{"formula": "(100)-oriented Y2ZrAs3 surface", "sg": "I4/mmm, #139", "case": "8.0 Å film", "xc": "DFT-r2SCAN", "work function [eV]": 3.65}
{"formula": "NiAl2", "case": "film with its surfaces parallel to the (100) planes, about 8 Å thick ({100} on the underlying tetragonal axes), with Ga for the outermost Al", "xc": "HLE17", "work function [eV]": 5.12}
{"formula": "(110)-oriented ZrWO4 surface", "sg": "I4_1/amd, #141", "case": "5.2 Å film", "xc": "MS0", "work function [eV]": 3.24}
{"formula": "Ru3Ir2Ni", "sg": "P3m1", "case": "(11-20) surface, 5.4 Å film", "xc": "r²SCAN+rVV10", "work function [eV]": 4.76}
{"formula": "(10-10)-oriented Ca2MgRh3 surface", "sg": "P6_3/mmc, #194", "case": "4.7 Å film", "xc": "BLYP", "work function [eV]": 1.79}
{"formula": "(100)-oriented NbMo4 surface", "sg": "I4/m, #87", "case": "10.6 Å film", "xc": "DFT-PBEsol", "work function [eV]": 4.26}
{"formula": "(111)-oriented Cu3Au-type TiIr3 surface", "case": "4.4 Å film", "xc": "DFT (LDA)", "work function [eV]": 5.09}
{"formula": "(110)-oriented MnNi3Ga surface", "sg": "C2/c, #15", "case": "7.8 Å film", "xc": "DFT-HSE06", "remark": "doubtful", "work function [eV]": 4.33}
{"formula": "(001)-oriented ScZrBi surface", "sg": "P4/nmm, #129", "case": "7.9 Å film", "xc": "DFT-PBEsol", "work function [eV]": 2.95}
{"formula": "(11-20)-oriented SrCaRhGa surface", "sg": "R3m, #160", "case": "10.6 Å film", "xc": "rMS-RPBEl", "work function [eV]": 2.80}
{"formula": "(001)-oriented TiPd2 surface", "sg": "I4/mmm, #139", "case": "17.2 Å film", "xc": "DFT (LDA)", "work function [eV]": 5.02}
{"formula": "(001)-oriented TaVSi surface", "sg": "Pnma, #62", "case": "7.8 Å film", "xc": "DFT-HSE06", "work function [eV]": 4.40}